DFT results

baddeleyite-type hafnia, complex formed by an O vacancy defect and a H interstitial defect (Vac_O–H_i), 3-fold Hf-coordinated O site, mean distance 2.08 Å, total magnetic moment 1 μB for q = +2 and 0 μB for q = +1, metastable configuration for q = +1 by DFT (r2SCAN) (remark: one charge is never the lowest (negative U); the pair isn't bound at some charges; the host also self-traps holes; such values missed their lab check) => emission width at 0 K (hole capture at charge +1) 0.48 eV